Computed values

Cs3KAuI2Cl (Pm)
functional: SevenNet-l3i5 (machine-learned potential)
shear modulus (VRH average): 3.48 GPa
E_Hill: 9.24 GPa
Poisson's ratio (Hill): 0.329
longitudinal sound speed in the polycrystalline material: 1.887 km s⁻¹
aggregate shear-wave velocity VS: 0.952 km s⁻¹
Debye temperature from elastic wave velocities: 86.26 K

VTaNbC3 (Imm2)
functional: PET-OMat-S (machine-learned potential)
shear modulus (VRH average): 172.9 GPa
E_Hill: 431.9 GPa
Poisson's ratio (Hill): 0.249
longitudinal sound speed in the polycrystalline material: 7.428 km s⁻¹
aggregate shear-wave velocity VS: 4.296 km s⁻¹
Debye temperature from elastic wave velocities: 645.2 K

AlPS2Se2 (C2, #5)
functional: PBEsol
shear modulus (VRH average): 14.72 GPa
E_Hill: 36.30 GPa
Poisson's ratio (Hill): 0.233
longitudinal sound speed in the polycrystalline material: 3.603 km s⁻¹
aggregate shear-wave velocity VS: 2.125 km s⁻¹

NaLiSeO4 (I-4, #82)
functional: PBEsol
shear modulus (VRH average): 10.40 GPa
E_Hill: 28.22 GPa
elastic stiffness constant C11: 50.84 GPa
elastic stiffness constant C12: 27.09 GPa
elastic stiffness constant C13: 27.36 GPa

CoIn2 (P4/mmm, #123)
functional: SevenNet-0 (machine-learned potential)
shear modulus (VRH average): 23.13 GPa
E_Hill: 64.18 GPa
elastic stiffness constant C11: 124.0 GPa
elastic stiffness constant C12: 67.36 GPa
elastic stiffness constant C13: 78.42 GPa
elastic stiffness constant C33: 176.2 GPa

Li2PdCu9 (P-3m1, #164)
functional: PET-OMat-S (machine-learned potential)
shear modulus (VRH average): 38.65 GPa
E_Hill: 104.2 GPa
highest zone-center phonon frequency of the computed cell: 414.1 cm^-1
enthalpy of mixing ΔH_mix from the Pm-3m end members PdCu3 and LiCu3: -3.211 meV/atom
Poisson's ratio (Hill): 0.348
longitudinal sound speed in the polycrystalline material: 4.599 km s⁻¹

Cs2PdBr3Cl (Amm2, #38)
functional: PET-MAD-S 1.6+D3(BJ) (machine-learned potential)
shear modulus (VRH average): 7.67 GPa
E_Hill: 18.94 GPa
Poisson's ratio (Hill): 0.235
longitudinal sound speed in the polycrystalline material: 2.390 km s⁻¹
aggregate shear-wave velocity VS: 1.407 km s⁻¹
Debye temperature from elastic wave velocities: 136.1 K

AgPdIn2Bi2 (F222, #22)
functional: PET-MAD-S 1.6 (machine-learned potential)
shear modulus (VRH average): 11.71 GPa
E_Hill: 33.05 GPa
Poisson's ratio (Hill): 0.411
longitudinal sound speed in the polycrystalline material: 2.787 km s⁻¹
aggregate shear-wave velocity VS: 1.081 km s⁻¹
Debye temperature from elastic wave velocities: 126.9 K

HfVSi2O7 (C2, #5)
functional: HISS
shear modulus (VRH average): 82.73 GPa
E_Hill: 213.7 GPa
largest atomic spin magnetic moment: 2.460 μB
Poisson's ratio (Hill): 0.291
longitudinal sound speed in the polycrystalline material: 7.358 km s⁻¹
aggregate shear-wave velocity VS: 3.993 km s⁻¹

Cs2TeO4 (I-42m)
functional: PBEsol
shear modulus (VRH average): 2.28 GPa
E_Hill: 6.51 GPa
elastic stiffness constant C11: 21.71 GPa
elastic stiffness constant C12: 15.22 GPa
elastic stiffness constant C13: 12.68 GPa

Pt6Si3Ge (C2/m, #12)
functional: PET-OMat-S (machine-learned potential)
shear modulus (VRH average): 65.06 GPa
E_Hill: 175.2 GPa
highest zone-center phonon frequency of the computed cell: 370.0 cm^-1
enthalpy of mixing ΔH_mix from the Cmcm end members Pt3Ge2 and Pt3Si2: -3.949 meV/atom
Poisson's ratio (Hill): 0.347
longitudinal sound speed in the polycrystalline material: 4.424 km s⁻¹

Sr2Bi2O7 (Imma)
functional: MACE-MPA-0 (machine-learned potential)
shear modulus (VRH average): 53.89 GPa
E_Hill: 134.3 GPa
Poisson's ratio (Hill): 0.246
longitudinal sound speed in the polycrystalline material: 4.870 km s⁻¹
aggregate shear-wave velocity VS: 2.828 km s⁻¹
Debye temperature from elastic wave velocities: 372.3 K

HfRuN2 (Pmma, #51)
functional: PET-OMAD-S (machine-learned potential)
shear modulus (VRH average): 112.0 GPa
E_Hill: 296.2 GPa
Poisson's ratio (Hill): 0.323
longitudinal sound speed in the polycrystalline material: 5.931 km s⁻¹
aggregate shear-wave velocity VS: 3.036 km s⁻¹
Debye temperature from elastic wave velocities: 462.2 K

YPdAs (Pnma, #62)
functional: PET-OMat-S (machine-learned potential)
shear modulus (VRH average): 50.02 GPa
E_Hill: 129.1 GPa
Poisson's ratio (Hill): 0.291
longitudinal sound speed in the polycrystalline material: 4.697 km s⁻¹
aggregate shear-wave velocity VS: 2.552 km s⁻¹
Debye temperature from elastic wave velocities: 315.1 K

Zr3VC2N2 (P-6m2, #187)
functional: PET-OMAD-S (machine-learned potential)
shear modulus (VRH average): 142.5 GPa
E_Hill: 357.3 GPa
elastic stiffness constant C11: 433.5 GPa
elastic stiffness constant C12: 127.1 GPa
elastic stiffness constant C13: 163.3 GPa
elastic stiffness constant C33: 401.5 GPa

AsNO (I2_12_12_1, #24)
functional: PET-OMAD-S (machine-learned potential)
shear modulus (VRH average): 25.42 GPa
E_Hill: 62.69 GPa
Poisson's ratio (Hill): 0.233
longitudinal sound speed in the polycrystalline material: 4.374 km s⁻¹
aggregate shear-wave velocity VS: 2.580 km s⁻¹
Debye temperature from elastic wave velocities: 343.5 K

Al5SbAs4 (Immm, #71)
functional: SevenNet-0 (machine-learned potential)
shear modulus (VRH average): 31.14 GPa
E_Hill: 81.51 GPa
Poisson's ratio (Hill): 0.309
longitudinal sound speed in the polycrystalline material: 4.897 km s⁻¹
aggregate shear-wave velocity VS: 2.576 km s⁻¹
Debye temperature from elastic wave velocities: 317.6 K

LaPtO4 (P-1, #2)
functional: r²SCAN
shear modulus (VRH average): 32.65 GPa
E_Hill: 87.98 GPa
Poisson's ratio (Hill): 0.347
longitudinal sound speed in the polycrystalline material: 4.272 km s⁻¹
aggregate shear-wave velocity VS: 2.066 km s⁻¹
Debye temperature from elastic wave velocities: 284.2 K

CsRb2CeCl6 (R3, #146)
functional: r²SCAN
shear modulus (VRH average): 4.06 GPa
E_Hill: 11.07 GPa
elastic stiffness constant C11: 22.46 GPa
elastic stiffness constant C12: 15.11 GPa
elastic stiffness constant C13: 10.57 GPa
elastic stiffness constant C33: 13.25 GPa

Ga4Al2P5Sb (P3m1, #156)
functional: PET-OMat-S (machine-learned potential)
shear modulus (VRH average): 40.11 GPa
E_Hill: 100.7 GPa
elastic stiffness constant C11: 121.4 GPa
elastic stiffness constant C12: 45.22 GPa
elastic stiffness constant C13: 32.70 GPa
elastic stiffness constant C33: 154.1 GPa

CsKIn2Pb2 (P4mm, #99)
functional: PBEsol
shear modulus (VRH average): 8.07 GPa
E_Hill: 20.66 GPa
elastic stiffness constant C11: 36.32 GPa
elastic stiffness constant C12: 17.36 GPa
elastic stiffness constant C13: 8.63 GPa
elastic stiffness constant C33: 15.81 GPa

Hf4TeSe3 (C2, #5)
functional: PBEsol
shear modulus (VRH average): 71.75 GPa
E_Hill: 182.3 GPa
highest zone-center phonon frequency of the computed cell: 234.1 cm^-1
enthalpy of mixing ΔH_mix from the I41md end members HfSe and HfTe: 41.51 meV/atom
Poisson's ratio (Hill): 0.270
longitudinal sound speed in the polycrystalline material: 4.496 km s⁻¹

PbSnSSe (R-3m)
functional: PET-MAD-S 1.6 (machine-learned potential)
shear modulus (VRH average): 24.84 GPa
E_Hill: 64.11 GPa
elastic stiffness constant C11: 83.18 GPa
elastic stiffness constant C12: 29.55 GPa
elastic stiffness constant C13: 40.73 GPa
elastic stiffness constant C33: 70.26 GPa

HgCdSTe (R3m, #160)
functional: PET-MAD-S 1.6 (machine-learned potential)
shear modulus (VRH average): 14.38 GPa
E_Hill: 38.84 GPa
elastic stiffness constant C11: 66.00 GPa
elastic stiffness constant C12: 30.73 GPa
elastic stiffness constant C13: 30.21 GPa
elastic stiffness constant C33: 76.82 GPa